Calculated properties

| Compound | Symmetry | Case | Functional | Specific surface energy [J m-2] |
|---|---|---|---|---|
| Ir4Sc11 | Fm-3m | (100) slab | r²SCAN | 1.62 |